DFT results

WTe0.121S1.879 (R3m), configurationally random alloy
functional: r²SCAN+rVV10
mean nearest neighbour distances (W–S): 2.41 Å
mean nearest neighbour distances (W–Te): 2.70 Å

NiSc0.5Al0.5 (Pm-3m), configurationally random alloy
functional: r²SCAN
mean nearest neighbour distances (Ni–Al): 2.56 Å
mean nearest neighbour distances (Ni–Sc): 2.66 Å